crystal & symmetry & case & method & remark & ΔE_sub [eV] \\
\hline
orthorhombic MgVGaO4 & Imma, #74 & Mn(V), 1-in-4 replacement & DFT (PBEsol) & - & 1.72 \\
monoclinic Ba6O5F & C2/m, #12 & P(O) (site 2 of 3), 1-in-15 replacement & MACE-MPA-0 (machine-learned potential) & - & 3.96 \\
gamma′-Ni3Al & - & Au(Al), 1-in-8 replacement & DFT (PBEsol) & - & 2.59 \\
tetragonal La8PtPd5 & I-4, #82 & Ni(Pd) (site 1 of 2), 1-in-10 replacement & r2SCAN meta-GGA & - & 1.22 \\
orthorhombic KCuS & Pnma, #62 & Te(S), 1-in-8 replacement & PET-OMat-S (machine-learned potential) & - & 0.81 \\
rhombohedral Hf5NbN6 & R32, #155 & Ti(Hf) (site 2 of 2), 1-in-20 replacement & r2SCAN+SOC & doubtful: it includes the strain energy of another functional's geometry & 0.30 \\
rhombohedral Ag2Ga3Al6 & R-3m, #166 & Hg(Ga) (site 1 of 2), 1-in-12 replacement & PET-OMat-S (machine-learned potential) & - & 0.54 \\
zinc-blende mercury selenide & - & Sc substitutional on Hg, 1 in 16 & SCAN+rVV10 & doubtful: it includes the strain energy of another functional's geometry & -2.95 \\
tetragonal Nb2MnSi2 & P4/mbm, #127 & Al(Si), 1-in-12 replacement & DFT (PBEsol) & not the ground state & 1.13 \\
cubic Sc3GaO & Pm-3m, #221 & S(O), 1-in-7 replacement & SevenNet-0 (machine-learned potential) & - & 3.80 \\
cubic TaNi5 & F-43m, #216 & Fe(Ni) (16-fold site), 1-in-20 replacement & vdW-DF-cx & doubtful: it includes the strain energy of another functional's geometry & 0.56 \\
enargite-type Cu3SbS4 & - & Nb(Sb), 1-in-4 replacement & r2SCAN meta-GGA & - & -2.82 \\